Simulation summary

| Compound | Symmetry | Method | Remark | vt (polycrystal) [km/s] | Elastic-constant Debye temperature TD [K] |
|---|---|---|---|---|---|
| ordered YAgSTe0.5Se0.5 | P1 | r2SCAN meta-GGA | - | 2.227 | 255.4 |
| Ni2Si4TaTi | Pmm2 | DFT (PBEsol) | - | 3.246 | 457.6 |
| AgLi2Pt9 | P-3m1 | MACE-MPA-0 (machine-learned potential) | - | 1.991 | 269.7 |
| Fe5GaIr2Ni4 | P1 | PET-OMat-S (machine-learned potential) | - | 2.549 | 369.4 |
| ordered Sc0.5Al0.25In0.25N | Pm | GAM | - | 3.699 | 510.7 |
| Cl6CsRe | R-3 | DFT (PBEsol) | - | 1.086 | 119.6 |
| Al3Au3S5Se | Cm | DFT (PBEsol) | - | 2.106 | 261.3 |
| LiRuZnZr3 | I4/mmm | r2SCAN meta-GGA | - | 2.735 | 346.8 |
| NOV16 | Cmmm | PET-OMAD-S (machine-learned potential) | - | 2.991 | 436.4 |
| BeCr4Ru8Sn3 | Pm-3m | MACE-MPA-0 (machine-learned potential) | not the ground state | 2.892 | 396.0 |
| AlPd2Pt | P4/mmm | r2SCAN meta-GGA | - | 2.330 | 319.2 |
| BGa2In2NP4 | Cm | PET-MAD-S 1.6 (machine-learned potential) | - | 3.250 | 409.2 |
| ordered Sr0.5Ca0.5PdAg | Imm2 | HSE06 hybrid DFT | - | 1.927 | 231.4 |
| Ca3Hf2SnN6 | C2/m | SevenNet-0 (machine-learned potential) | - | 3.323 | 464.4 |
| Co4CuFePd5Pt | Pm | MACE-MPA-0 (machine-learned potential) | - | 2.717 | 378.4 |
| Cs2La2SnPbF12 | P3 | PET-MAD-S 1.6 (machine-learned potential) | - | 1.847 | 237.2 |
| Al6As6BiIn2Sb | Cm | PET-MAD-S 1.6+D3(BJ) (machine-learned potential) | - | 2.551 | 286.7 |
| Al2Co6Mg3Si | Immm | SevenNet-l3i5 (machine-learned potential) | - | 3.277 | 475.2 |
| ordered In2Al0.5Ga0.5PBi2 | C222 | SevenNet-l3i5 (machine-learned potential) | - | 1.494 | 155.6 |
| Ge2P6SiZn3 | C2 | r2SCAN meta-GGA | - | 3.781 | 463.4 |
| La2Co2Pb3GeSi2 | C2 | r2SCAN meta-GGA | - | 2.179 | 258.7 |
| ordered BaMg0.25Zn0.75Ge | Imm2 | SevenNet-0 (machine-learned potential) | - | 1.577 | 171.1 |
| Li3MnPt4Sn4 | P-43m | SevenNet-l3i5 (machine-learned potential) | not the ground state | 1.334 | 165.9 |
| SrCa3Pd2Ni2As8 | Cm | MACE-MPA-0 (machine-learned potential) | - | 1.888 | 231.6 |